Within r2SCAN+SOC, conduction electrons in hexagonal GaInZn4O7 (P6_3/mmc, no. 194) is found to have a Seebeck coefficient at 300 K (doping 1e+20 per cm³) of -34 μV/K.

Within r2SCAN+SOC, holes in Sr2GeTe2S2 (P21/m) (remark: The undoped crystal's own electrons and holes change the coefficient by 10 μV/K or more up to 10¹⁸ per cm³ at 600 K and up to 10¹⁹ at 900 K, and the second set's often at heavier doping and lower temperature too. Those values hang on the gap, and on giving electrons and holes the same relaxation time. r2SCAN usually makes a gap too narrow. HSE06 gives these bands a gap of 0.99 eV) is found to have a Seebeck coefficient at 300 K (doping 1e+21 per cm³) of 22 μV/K.

Electrons in In2Te5(I) (Cc) was studied in HSE06+SOC, where its Seebeck coefficient at 300 K (doping 1e+21 per cm³) equals -17 μV/K.

Within HSE06+SOC, conduction electrons in tetragonal Ba5Sb2OSe (P4/mmm, no. 123) is found to have a Seebeck coefficient at 300 K (doping 1e+18 per cm³) of -346 μV/K, a Seebeck coefficient at 300 K (doping 1e+19 per cm³) of -163 μV/K and a Seebeck coefficient at 300 K (doping 1e+20 per cm³) of -46 μV/K.

Within HSE06+SOC, holes in the valence band of CuAu-ordered InCuSe2 is found to have a Seebeck coefficient at 300 K (doping 1e+18 per cm³) of 490 μV/K, a Seebeck coefficient at 300 K (doping 1e+19 per cm³) of 296 μV/K, a Seebeck coefficient at 300 K (doping 1e+20 per cm³) of 128 μV/K and a Seebeck coefficient at 300 K (doping 1e+21 per cm³) of 54 μV/K.

Within r2SCAN+SOC, holes in the valence band of orthorhombic In5Sr3 (Cmcm, no. 63) (remark: The undoped crystal's own electrons and holes change the coefficient by 10 μV/K or more up to 10²¹ per cm³ at 300 K, up to 10²¹ at 600 K and up to 10²¹ at 900 K, and the second set's often at heavier doping and lower temperature too. Those values hang on the overlap, and on giving electrons and holes the same relaxation time. r2SCAN can close a real gap. HSE06 gives these bands no gap) is found to have a Seebeck coefficient at 300 K (doping 1e+18 per cm³) of 5 μV/K, a Seebeck coefficient at 300 K (doping 1e+20 per cm³) of 4 μV/K and a Seebeck coefficient at 300 K (doping 1e+21 per cm³) of 4 μV/K.

Holes in the valence band of tetragonal ScGe2TaO8 (I-4m2, no. 119) was studied in HSE06+SOC, where its Seebeck coefficient at 300 K (doping 1e+18 per cm³) equals 728 μV/K, its Seebeck coefficient at 300 K (doping 1e+19 per cm³) equals 530 μV/K, its Seebeck coefficient at 300 K (doping 1e+20 per cm³) equals 335 μV/K and its Seebeck coefficient at 300 K (doping 1e+21 per cm³) equals 159 μV/K.

Conduction electrons in monoclinic Sn2Be2AsP3 (C2, no. 5) was studied in HSE06+SOC, where its Seebeck coefficient at 300 K (doping 1e+18 per cm³) equals -464 μV/K, its Seebeck coefficient at 300 K (doping 1e+19 per cm³) equals -269 μV/K, its Seebeck coefficient at 300 K (doping 1e+20 per cm³) equals -101 μV/K and its Seebeck coefficient at 300 K (doping 1e+21 per cm³) equals -41 μV/K.

Within r2SCAN+SOC, conduction electrons in monoclinic Ca2Si5N8 (Cc, no. 9) is found to have a Seebeck coefficient at 300 K (doping 1e+21 per cm³) of -17 μV/K.

Holes in the valence band of monoclinic GaBiCa2O6 (P2_1/c, no. 14) was studied in HSE06+SOC, where its Seebeck coefficient at 300 K (doping 1e+18 per cm³) equals 770 μV/K, its Seebeck coefficient at 300 K (doping 1e+19 per cm³) equals 572 μV/K, its Seebeck coefficient at 300 K (doping 1e+20 per cm³) equals 375 μV/K and its Seebeck coefficient at 300 K (doping 1e+21 per cm³) equals 191 μV/K.

Holes in the valence band of hexagonal Sn3Rh9Y3Si2 (P-62m, no. 189) was studied in HSE06+SOC, where its Seebeck coefficient at 300 K (doping 1e+18 per cm³) equals -4 μV/K, its Seebeck coefficient at 300 K (doping 1e+19 per cm³) equals -4 μV/K and its Seebeck coefficient at 300 K (doping 1e+20 per cm³) equals -3 μV/K.

Conduction electrons in orthorhombic In4Ba5Te4S7 (Imm2, no. 44) was studied in HSE06+SOC, where its Seebeck coefficient at 300 K (doping 1e+18 per cm³) equals -319 μV/K, its Seebeck coefficient at 300 K (doping 1e+19 per cm³) equals -142 μV/K and its Seebeck coefficient at 300 K (doping 1e+20 per cm³) equals -50 μV/K.

Conduction electrons in tetragonal GaPt2Ti2Sb (I-42d, no. 122) was studied in HSE06+SOC, where its Seebeck coefficient at 300 K (doping 1e+18 per cm³) equals -630 μV/K, its Seebeck coefficient at 300 K (doping 1e+19 per cm³) equals -433 μV/K, its Seebeck coefficient at 300 K (doping 1e+20 per cm³) equals -252 μV/K and its Seebeck coefficient at 300 K (doping 1e+21 per cm³) equals -102 μV/K.

Within r2SCAN+SOC, holes in the valence band of rhombohedral In4CdAs4Se (R3m, no. 160) (remark: The undoped crystal's own electrons and holes change the coefficient by 10 μV/K or more up to 10¹⁸ per cm³ at 300 K, up to 10¹⁹ at 600 K and up to 10²⁰ at 900 K, and the second set's often at heavier doping and lower temperature too. Those values, of which some even have their sign reversed, hang on the gap, and on giving electrons and holes the same relaxation time. r2SCAN usually makes a gap too narrow. HSE06 gives these bands a gap of 0.35 eV) is found to have a Seebeck coefficient at 300 K (doping 1e+19 per cm³) of 164 μV/K.

Conduction electrons in orthorhombic ZnLaCsTe3 (Cmcm, no. 63) was studied in HSE06+SOC, where its Seebeck coefficient at 300 K (doping 1e+21 per cm³) equals -30 μV/K.

Holes in the valence band of rhombohedral SnS2 (R-3m, no. 166) was studied in HSE06+SOC, where its Seebeck coefficient at 300 K (doping 1e+18 per cm³) equals 721 μV/K, its Seebeck coefficient at 300 K (doping 1e+19 per cm³) equals 522 μV/K, its Seebeck coefficient at 300 K (doping 1e+20 per cm³) equals 326 μV/K and its Seebeck coefficient at 300 K (doping 1e+21 per cm³) equals 139 μV/K.